Compound, Space group, Case, Functional, Remark, Result
amorphous InGaZnO4 (cooled at 270 K/ps), -, "Ga atom (bonded to 4 O; 3.00 Å from the defect) at interstitial H (charge -1; as H on metal; nearest metals Zn at 1.6 Å, In at 2.1 Å, Ga at 2.3 Å, Ga at 2.9 Å and Ga at 3.0 Å)", HSE06 on r2SCAN geometries, such values missed their lab check; a learned potential made the glass; usually not the lowest form at this charge, C_Q(⁷¹Ga) -22.2 MHz
c-silicon, -, "W substitutional (W_Si), charge 0, spin 1, about Td symmetry, nucleus: Si with 4 Si at 2.36 Å, 4.53 Å from the atom with the most spin, mean of 12 alike", DFT-HSE06, -, integrated spin magnetization in the atom's Voronoi volume 0.002 electrons
trinickel silicide, Pm3̄m, Cl substitutional on Si (Cl_Si), LAK + defect scattering theory, not checked against measurements, dilute-limit defect resistivity per at.% 31.3 μΩ cm per at.%
one Co atom on free-standing graphene with a Stone-Wales defect, -, -, RPBE on r2SCAN+rVV10 geometries, the same calculation in r2SCAN+rVV10 missed its lab check, "maximum binding energy over all sites, relative to the free atom (positive = bound) 0.93 eV; transition-state energy relative to the isolated atom, for passage through the sheet 1.62 eV; energy of the most strongly bound site measured from the adatom state on the pristine sheet -0.80 eV; energy difference between the penetration transition state and an adatom on the pristine sheet, positive if the transition state is higher 1.76 eV"
subsurface interstitial H under the Al/Ni-terminated NiAl(110) surface, -, "the most weakly bound atom of an adsorbed layer of 10.0 H atoms/nm² (7 per cell), with the others left on the surface, most stable site 2.15 to 4.3 Å deep", r2SCAN+rVV10 on rescaled rev-vdW-DF2 geometries, the same calculation in rev-vdW-DF2 missed its lab check on pure metals, energy relative to the adsorbed state H* 0.67 eV
gas-phase reaction H2O + SiH(NH2)3 → H2 + Si(OH)(NH2)3, -, second reactant: a molecular model of a hydride on nitride; surface modeled: silicon nitride, CCSD(T)//ωB97X-D3(BJ), not checked against measurements, enthalpy of reaction at 298 K -108.1 kJ mol⁻¹
fluorine-on-oxygen substitutional defect in amorphous indium-gallium-zinc oxide (In:Ga:Zn molar ratio of 2:2:1), -, "mean over sites, Fermi level at the conduction band minimum, against ½F2 and ½O2", DD-PBE0, "a learned potential made the glass; not checked against measurements; some sites trap no further electrons; some of its traps are shallow in r2SCAN, and may ionise in a larger cell", "defect formation energy, q = -1 0.05 eV"
"methylated amorphous SiO2 (a model of SiOCH), with 2.8 Si-CH3 and 1.4 OH per nm²", -, "reaction OH* + toluidine → C7H8N* + H2O (toluidine = p-toluidine), 1.45 nm² cell, gas at 10 Pa", transition-state theory on ωB97M-V//r2SCAN+rVV10, r2SCAN+rVV10 missed its lab check on sticking probabilities; one patch of a glass that a learned potential made; the slab may have a lower form, "log10 of the site-normalized net reaction rate in s⁻¹ at 150 °C, with competing channels neglected -12.7; log10 of the site-normalized net reaction rate in s⁻¹ at 250 °C, with competing channels neglected -10.7; log10 of the site-normalized net reaction rate in s⁻¹ at 350 °C, with competing channels neglected -9.3; log10 of the site-normalized net reaction rate in s⁻¹ at 450 °C, with competing channels neglected -8.3"
gaseous SnClI3⁻, -, "doublet, anion of: chlorotriiodotin", ωB97X-D3(BJ), -, Sn–Cl interatomic distance 2.389 Å; central atom–ligand distance d(Sn–I) 2.808 Å; θ(Cl–Sn–I) 100 degrees; smallest I–Sn–I bond angle 116 degrees; largest iodine–tin–iodine bond angle 119 degrees
wurtzite gallium nitride, P6₃mc, "interstitial Fe (Feᵢ), in the lowest form on its migration path", DD-r2SCAN, not checked against measurements, "relaxation volume ΔV_rel of the +2 charge state, Fermi energy at the valence band edge 13.3 Å3; Ω_rel for q = +2 with EF at the conduction-band minimum 25.4 Å3"
interstitial Ti inside the layer in free-standing monolayer 1T-HfS2, -, -, r2SCAN+rVV10 + spin-orbit coupling, the same atoms are lower as another defect; such values missed their lab check, (2+/1+) defect level above the top of the valence band 0.80 eV; (2+/1+) defect level below the bottom of the conduction band 0.76 eV; ε(+2/+1) vs. vacuum -5.84 eV
4H-silicon carbide, P6₃mc, "Te substitutional on C (Te_C), 4H polytype, quasi-cubic (k) C site, neutral, averaged over directions", r2SCAN + T-matrix and Boltzmann transport, this method missed its lab check, "κph (T = 300 K, n_def = 1 × 10¹⁷ cm⁻³) 422 W/(m K); lattice component of the thermal conductivity at 300 K with 1 × 10¹⁸ defects per cm³ 386 W/(m K); lattice thermal conductivity (LTC) with 1 × 10^19 defects/cm^3 at T = 300 K 290 W/(m K); phononic thermal conductivity at 300 K with 1 × 10²⁰ defects per cubic centimeter 136 W/(m K)"
gas-phase dissociation HNMe2 → NMe2 + H, -, parent molecule: dimethylamine, ωB97M-V//ωB97X-D3(BJ), not checked against measurements, 0 K bond dissociation energy 3.92 eV
"disordered RuO₂ layer on Ru(0001), with 3.8 OH per nm² (a model of ruthenium's native oxide)", -, "inhibitor layer of bis(dimethylamino)dimethylsilane (bound by SiMe2(NMe2)2 + H* → SiC4H12N* + C2H7N), 1.57 nm² cell, 0.6 molecules per nm²", r2SCAN+rVV10, one patch of a glass that a learned potential made, "vacuum level relative to the Fermi level, E_vac − EF 4.71 eV"
third transition state for Si–N bond cleavage by aqueous HF₂⁻ in the silicon nitride cluster model Si(NH₂)(OH)₂-NHSiH₃, -, "3 further explicit waters, etchant at 1 mol/L, associative path; at this point: H transfer", B3LYP-D4/C-PCM, -, Si(central)–N(leaving) bond length 1.999 Å; imaginary-mode frequency νi (magnitude) 574 cm⁻¹
amorphous In-Zn oxide (In:Zn = 1:2), -, "In atom (bonded to 5 O; 3.07 Å from the defect) at interstitial H (charge -1; as a hydroxyl; nearest metals Zn at 2.4 Å, In at 2.4 Å, In at 2.8 Å, Zn at 3.0 Å and In at 3.0 Å)", DFT-r2SCAN, "such values missed their lab check, which had only other elements; a learned potential made the glass; it may ionize in a larger cell; metals trap two of the electrons, and in HSE06 such forms are almost never as stable as charge +1", C_Q(¹¹⁵In) -79 MHz; EFG asymmetry parameter η 0.79
an N vacancy near the interface of Al2O3 on Al0.25Ga0.75N(0001), -, "4.0 Å into the Al0.25Ga0.75N from interface 1, the Ga face, (0001), of Al0.25Ga0.75N against Al2O3, at a site bonded to 2 Al + 2 Ga", HISS, one site in one model; shallow levels aren't counted, "q(EF = E_VBM), Al₀.₂₅Ga₀.₇₅N 3 e; most stable defect charge when the Fermi energy is at the bottom of the Al₀.₂₅Ga₀.₇₅N conduction band -1 e"
"initially bare NiSi(010), in the setting Pnma, whose b is the shortest axis, after adsorbing 10.6 Cl per nm²", -, 1.13 nm² cell, r2SCAN+rVV10, "a rebuilt layer, which a real surface needn't reach; the starting surface has a lower form", "average Bader atomic charge before the modification, for lifted surface Si bonded to 3 of the added Cl 0.29 e; mean Bader charge on the modified surface, lifted Si bonded to 3 added Cl 2.00 e"
the gas-phase dissociative electron attachment e⁻ + TaCl4(NC4H8) → TaCl4 + NC4H8⁻, -, ligand: pyrrolidino, ωB97M-V//ωB97X-D3(BJ), not checked against measurements, thermodynamic threshold (T = 0 K) 2.75 eV
Al₇BN₈, Cm, "Ge substitutional on Al (Ge_Al), an ordered alloy, on the 4b site with 4 N neighbours at a mean 1.88 Å", DD-RSH-CAM, a lower state may be missing; this method missed its lab check, upper limit of the stable charge-state range 1 e
D022 Al₃Hf, I4/mmm, r2SCAN structure, DFT-HSE06, -, "ballistic-limit conductance per cross-sectional area, current crossing the (001) plane 0.465 ×10¹⁵ S/m²; ballistic-limit conductance per cross-sectional area, current crossing the (100) plane 0.517 ×10¹⁵ S/m²; ballistic-limit conductance per cross-sectional area, current crossing the (110) plane 0.464 ×10¹⁵ S/m²; ballistic-limit conductance per cross-sectional area, current crossing the (101) plane 0.511 ×10¹⁵ S/m²; ballistic-limit conductance per cross-sectional area, current crossing the (111) plane 0.470 ×10¹⁵ S/m²"
gas-phase ion-pair process e + C₄H₂ → C₂H⁺ + C₂H⁻ + e, -, parent molecule: butadiyne, ωB97M-V//ωB97X-D3(BJ), not checked against measurements, thermodynamic threshold (T = 0 K) 15.50 eV
reactant complex of the gas-phase reaction Zr(N(CH3)2)4 + cyclo[OSiH2OSiH2] → Zr(OSiH2OSiH2N(CH3)2)(N(CH3)2)3, -, singlet; second reactant: a molecular model of a siloxane ring of two Si; surface modeled: silica, r2SCAN-D4//ωB97X-D3(BJ), not checked against measurements, H − H(separated reactants) at 298 K -73.7 kJ mol⁻¹
BiSbTe₃, P2/m, "Ta substitutional on Bi (Ta_Bi), an ordered alloy", r2SCAN+rVV10 with HSE06 band edges, an unsure finite-size correction; a charge may not be stable; such peaks were too low in GaN; this method missed its lab check on levels, PL band maximum ħω_max for radiative capture of a VBM hole in charge state +1 0.34 eV
zinc-blende SiGe, -, "Si vacancy defect (Vac_Si), an ordered alloy, charge +1, spin 1/2, about C3v symmetry, nucleus: Si with 4 Ge at 2.40 Å, 4.68 Å from the atom with the most spin, mean of 3 alike", DFT-HSE06, sensitive to the k-mesh, integrated spin magnetization in the atom's Voronoi volume -0.001 electrons; l = 1 component of the spin population in the atom's PAW sphere -0.001 electrons
glassy phosphosilicate network of composition Si₃₂P₄O₇₄ with 0.125 P atoms per Si, -, "reaction P=O + HF → P(F)-OH of one molecule with one P=O bond, at one 1.45 Å bond picked as typical, with the attacked P bonded to O at 1.45, O at 1.55, O at 1.55 and O at 1.59 Å, and the double bond's O to 1 P", r2SCAN+rVV10, not checked against measurements; the glass is a bond-switching model, energy of the molecular precursor state relative to the gas-phase molecule plus the empty glass -0.76 eV
gaseous Sc(NH2)3, -, name: triamidoscandium, binary-encounter-Bethe (BEB) theory on Hartree-Fock orbitals with an ωB97M-V threshold, not checked against measurements; Hartree-Fock's electronic state may differ from DFT's, maximum total EI cross section 11.6 Å²; electron energy at the ionization cross section maximum 76 eV
the aqueous cleavage of the Si-O bond of Si(OH)3-OH by HF with HCl, -, "3 further explicit waters, etchant at 1 mol/L, its parts already together, associative path", ωB97M-V/C-PCM//B3LYP-D4, this method missed its lab check, "Gibbs free energy change from the isolated reactants to transition state 3 (silicon–oxygen bond scission) at 25 °C 13.8 kJ mol⁻¹; relative free energy of the product complex (PC) at 25 °C, with the sum of the isolated reactants set to zero -13.2 kJ mol⁻¹"
palladium silicide, P6̄2m, "random distribution of palladium vacancies, 3.2 per 100 lattice sites, or 5% of the Pd sites", DFT-PBEsol, -, shortest Si–Si distance 2.93 Å; shortest Si–Pd distance 2.32 Å; shortest Pd–Pd distance 2.74 Å
"SiCl₂I₂_ad → SiClI₂_ad + Cl_ad on RhSi(011) (MnP-type, Si-terminated, axes b < a < c)", -, -, harmonic transition-state theory on RPBE//rev-vdW-DF2, "a reactant or product has no intact minimum; further bonds break past the saddle; the reactant is unbound in this method, so this means little", decadic logarithm of the forward rate coefficient in s⁻¹ at 200 °C 9.0; decadic logarithm of the forward rate coefficient in s⁻¹ at 300 °C 9.6; decadic logarithm of the forward rate coefficient in s⁻¹ at 400 °C 10.1
"AlCl3 adsorbed on θ-TaN(0001), with a full layer of NH in the places of the next N", -, "coverage 1.12 per nm², intact", r2SCAN+rVV10, an idealized termination; a bond of the surface opens, "d_min(Al_ads-N_surf) 1.85 Å; shortest H···Cl hydrogen-bond distance (surface N-H donor) 2.33 Å; largest Al-Cl bond length change, adsorbed minus free molecule 0.115 Å"
"SiH₂Cl₂ + Al(CH₃)₃ → SiH₂ClCH₃ + Al(CH₃)₂Cl TS (ligand exchange, gas phase)", -, singlet path, ωB97X-D3(BJ), -, r(Al–Cl) for the bond being formed 2.25 Å; Mayer's bond order for the nascent aluminum-chlorine bond 0.67